Calculated properties

According to GGA-PBEsol, the band of the umbrella of CH3 bonded to N (2 modes per cell) at the reacting site before the step O-H* + O-SiMe2(NMe2)* → (O)2SiMe2* + HNMe2 (earlier: SiMe2(NMe2)2 binds at O-H and loses NMe2 as HNMe2) on surface-hydroxylated α-Al2O3(0001) with bridge-bonded OH at an areal density of 15.3 nm⁻² (1.4 nm² surface cell) (remark: such values missed their lab check in r2SCAN+rVV10) has a harmonic wavenumber (intensity-weighted mean) of 1370 cm-1. According to ωB97X-D3(BJ), the transition state for the gas-phase ligand-exchange reaction MoHCl3 + SiH4 → MoH2Cl2 + SiH3Cl (reaction in the triplet state) has a magnitude of the imaginary frequency of 244 cm-1, a Mo-Si distance (additional bond between the two reactants) of 2.96 Å, a Mo-Si Mayer bond order (additional bond between the two reactants) of 0.28, a total Hirshfeld charge on the first reactant's atoms of 0.01 e and a net spin population on the first reactant's atoms of 1.94. According to GGA-PBEsol, the band of the Si-O stretch of OH bonded to Si (mixed with the motion of the slab's own bonds; the lower in wavenumber of 2 such; one mode per cell) at the reacting site after the step O-Hf(C5H5)(NMe2)2* → O-HfH(C5H5)(NMe2)* + MeN=CH2 (earlier: HfCp(NMe2)3 binds at O-H and loses NMe2 as HNMe2) on hydroxylated α-cristobalite SiO2(101) (single silanols, 4.9 OH/nm²) (1.6 nm² surface cell) (remark: the product may have lower forms) has a mean length of the stretching bonds of 1.636 Å. At the HSE06 hybrid DFT level, a carbon dopant on an oxygen site in ferroelectric orthorhombic hafnium oxide (O site in a shell of 4 Hf, mean radius 2.18 Å, charge states +3 and +2 with net moments of 1 μB and 0 μB respectively) (remark: it has rearranged away from the named sites; such barriers missed their lab check, and real ones can be far lower) shows a classical capture barrier from the configuration-coordinate curves (electron capture at charge +3) of 1.10 eV, a Marcus capture barrier (electron capture at charge +3) of 0.83 eV, a classical capture barrier from the configuration-coordinate curves (hole capture at charge +2) of 0.63 eV and a Marcus capture barrier (hole capture at charge +2) of 0.63 eV. According to HSE06 hybrid DFT, the complex formed by a gallium-site vacancy and a tellurium dopant on an arsenic site in GaAs (gallium arsenide) (charge 0, spin 1, about C3v symmetry, nucleus: As with 3 Ga at 2.44 to 2.46 Å, with the most spin, mean of 3 alike) (remark: the ground state is unsure; probably depends on the cell's size; rough, as it's sensitive to the k-mesh) has a quadrupole coupling eQVzz/h of ⁷⁵As of 54.7 MHz and a field-gradient asymmetry η of 0.24. According to rev-vdW-DF2//r2SCAN+rVV10, the reaction Sr(HCOO)* + F* → Sr vacancy + SrF(HCOO)(g) at a top Sr atom (originally bonded to 7 F) on (111) surface of SrF2 (1.29 nm² supercell) (remark: not checked against measurements) has a desorption energy of the etch product of 5.65 eV. According to r2SCAN ΔSCF, an O atom (neighbours In at 2.06 Å (which has 5 O), In at 2.08 Å (5 O), In at 2.08 Å (5 O); 2.52 Å from the defect) at an O vacancy (charge +2; the missing O was bonded to 4 In; nearest metals In at 2.4 Å, In at 2.4 Å, In at 2.4 Å, In at 2.5 Å and In at 3.1 Å) in amorphous In2O3 (remark: not checked against measurements; a learned potential made the glass; without the cell's charged background, about 0.2 eV higher per unit of positive charge) has a core-level O 1s binding-energy shift (relative to its element's mean in the defect-free film) of 0.22 eV. According to RPBE//rev-vdW-DF2, the decomposition of surface-bound CHOH to surface-bound HCO and hydrogen adatom on Rh(100) (remark: further bonds break past the saddle) has an activation barrier from the adsorbed reactant of 0.61 eV. According to r2SCAN+rVV10, the reaction Sn(OiPr)* + 3 F* → Sn vacancy + SnF3(OiPr)(g) at a top Sn atom (originally bonded to 5 O and 1 F) on surface-fluorinated rutile-type SnO2(110) with an areal F density of 9.3 nm⁻² (1.29 nm² supercell) (remark: not checked against measurements; a state may be metastable; sensitive to the slab's thickness) has a desorption energy of the etch product of 5.95 eV. According to B2GP-PLYP-D3(BJ)//ωB97X-D3(BJ), the gas-phase dissociative electron attachment e⁻ + BMe3(NHMe2) → BMe2(NHMe2)⁻ (as loosely held pieces) + CH3 (remark: not checked against measurements) has a thermochemical threshold energy at 0 K of 4.70 eV. At the HSE06-D3//r2SCAN+rVV10 level, MoF6 adsorbed on bare AlN(10-10) (coverage 1.08 per nm², reacted: split into MoF4 (on Al and N) and 2 × F (on Al), 2 Mo-F bonds opened) (remark: not checked against measurements; other products may be lower) shows a reactive adsorption energy from the gas (negative if exothermic) of -7.49 eV. According to r2SCAN+rVV10 with HSE06 band edges, an iridium dopant on an indium site in AlAs4In3 (space group No. 215) (ordered alloy) (remark: spin-orbit coupling matters here, and is left out; less sure for a partly filled d or f shell) has a transition level above valence band (+1/0) of 0.54 eV and a transition level below conduction band (+1/0) of 0.49 eV.